First-principles data

Task: estimate the r2SCAN+rVV10 result for Ac3ZrSb3Te2 in #193.
Answer: ω_p,max 0.86 eV and ω_p,max/ω_p,mid 1.0

Task: estimate the r2SCAN+rVV10 result for La3Ge3Br2 in #12.
Answer: ω_p,max 2.77 eV and ω_p,max/ω_p,mid 2.2

Task: estimate the r2SCAN+rVV10 result for Cs6AgPb8 in R-3.
Answer: ω_p,max 2.41 eV and ω_p,max/ω_p,mid 6.8

Q: What does r2SCAN+rVV10 give for Y3IrI3 in P21/m?
A: The ω_p,max is 2.19 eV and the ω_p,max/ω_p,mid is 1.6.

Q: What does r2SCAN+rVV10 give for La4Ac2B2N7 in #12?
A: The ω_p,max is 2.23 eV and the ω_p,max/ω_p,mid is 2.7.

Task: estimate the r2SCAN+rVV10 result for MoP2 in Cmc21.
Answer: ω_p,max 2.38 eV and ω_p,max/ω_p,mid 1.2

Task: estimate the r2SCAN+rVV10 result for YRh2Si in R-3m.
Answer: ω_p,max 5.31 eV and ω_p,max/ω_p,mid 2.1

Q: What does r2SCAN+rVV10 give for BaMo3S3 in #176?
A: The ω_p,max is 4.50 eV and the ω_p,max/ω_p,mid is 5.9.

Q: What does r2SCAN+rVV10 give for Pd3Se in #121?
A: The ω_p,max is 2.61 eV and the ω_p,max/ω_p,mid is 1.6.

Task: estimate the r2SCAN+rVV10 result for LaAuGe in #186.
Answer: ω_p,max 1.68 eV and ω_p,max/ω_p,mid 1.0

Q: What does r2SCAN+rVV10 give for NiBi6I in #12?
A: The ω_p,max is 3.53 eV and the ω_p,max/ω_p,mid is 2.9.

Task: estimate the r2SCAN+rVV10 result for Zr3O in #182.
Answer: ω_p,max 3.25 eV and ω_p,max/ω_p,mid 1.7

Q: What does r2SCAN+rVV10 give for Cs2PdPb6 in P-62m?
A: The ω_p,max is 4.59 eV and the ω_p,max/ω_p,mid is 4.1.

Q: What does r2SCAN+rVV10 give for Nb2MoAsTe3 in #11?
A: The ω_p,max is 2.26 eV and the ω_p,max/ω_p,mid is 1.3.

Task: estimate the r2SCAN+rVV10 result for Cs3PtGe4 in #132.
Answer: ω_p,max 3.90 eV and ω_p,max/ω_p,mid 9.1

Q: What does r2SCAN+rVV10 give for SrCaPd10H in #65?
A: The ω_p,max is 4.21 eV and the ω_p,max/ω_p,mid is 1.2.

Task: estimate the r2SCAN+rVV10 result for Ca2Ni2CN in #123.
Answer: ω_p,max 8.30 eV and ω_p,max/ω_p,mid 5.7

Q: What does r2SCAN+rVV10 give for LaZrOS2 in Pnma?
A: The ω_p,max is 2.81 eV and the ω_p,max/ω_p,mid is 6.8.

Q: What does r2SCAN+rVV10 give for Th2AlH5 in #140?
A: The ω_p,max is 2.59 eV and the ω_p,max/ω_p,mid is 1.0.

Q: What does r2SCAN+rVV10 give for tetragonal BaNi2P4?
A: The ω_p,max is 3.71 eV and the ω_p,max/ω_p,mid is 1.0.

Task: estimate the r2SCAN+rVV10 result for UIr3B2 in P6/mmm.
Answer: ω_p,max 5.75 eV and ω_p,max/ω_p,mid 2.0

Task: estimate the r2SCAN+rVV10 result for BaMo3Te3 in #176.
Answer: ω_p,max 3.97 eV and ω_p,max/ω_p,mid 5.0

Task: estimate the r2SCAN+rVV10 result for NaW3O9 in #65.
Answer: ω_p,max 4.07 eV and ω_p,max/ω_p,mid 1.0

Q: What does r2SCAN+rVV10 give for K2NiH5 in P4/mmm?
A: The ω_p,max is 4.70 eV and the ω_p,max/ω_p,mid is 6.0.

Q: What does r2SCAN+rVV10 give for Nb3AsTe3 in #176?
A: The ω_p,max is 2.22 eV and the ω_p,max/ω_p,mid is 1.7.

Task: estimate the r2SCAN+rVV10 result for KMo6S6 in #174.
Answer: ω_p,max 3.20 eV and ω_p,max/ω_p,mid 10.1

Task: estimate the r2SCAN+rVV10 result for Sr4Ga3GeN2 in #6.
Answer: ω_p,max 4.18 eV and ω_p,max/ω_p,mid 4.5

Task: estimate the r2SCAN+rVV10 result for K2PdH3 in #71.
Answer: ω_p,max 5.36 eV and ω_p,max/ω_p,mid 2.6

Task: estimate the r2SCAN+rVV10 result for NaLi2NiGe3 in Cmcm.
Answer: ω_p,max 4.80 eV and ω_p,max/ω_p,mid 3.3

Task: estimate the r2SCAN+rVV10 result for La6Ge2I3Br4 in #12.
Answer: ω_p,max 2.75 eV and ω_p,max/ω_p,mid 3.2

Task: estimate the r2SCAN+rVV10 result for Cs2PdSn6 in #189.
Answer: ω_p,max 4.87 eV and ω_p,max/ω_p,mid 4.8

Task: estimate the r2SCAN+rVV10 result for YRh3Si2 in #66.
Answer: ω_p,max 4.11 eV and ω_p,max/ω_p,mid 1.8